Computed values

Cu₃Mg₅ [Cmmm] by GGA-PBEsol (remark: without LO-TO splitting) → maximum zone-center phonon frequency (no LO-TO splitting) 368 cm^-1
Al4PAs3 [Amm2], at 2 GPa by GFN1-xTB (tight binding) → atomic volume 21.0 Å³ per atom
2H-S₂W [P6₃/mmc], at 4 GPa by SOGGA11 → calculated smallest valence-to-conduction band gap at the same k-point 1.856 eV [measured: S2W (P63/mmc) at ambient pressure: smallest direct gap = 1.98 eV (300 K, A exciton transition energy, exciton binding not added)]
Cs2SrCd2S4 [C2/m] by GGA-PBEsol → shear sound speed (polycrystalline) 1.857 km s⁻¹, elastic Debye temperature θ_D 199.3 K
Au₂GaMgZn [P3m1] by optB88-vdW (remark: doubtful: it includes the strain energy of another functional's geometry) → ΔH_f -0.35 eV atom⁻¹
BrClILa [Pm], +1.12% shear strain between [100] and [010] by HSE06 (remark: without LO-TO splitting) → maximum zone-center phonon frequency (no LO-TO splitting) 207 cm^-1
CGe₂Si₂Sn₃ [Amm2] by PET-MAD-S 1.6 (machine-learned potential) → ΔH_f 0.51 eV atom⁻¹
Ca₂F₆Sr [P-31m], +1.6% biaxial strain in the (0001) plane by LDA (VWN) → calculated band gap E_g 6.25 eV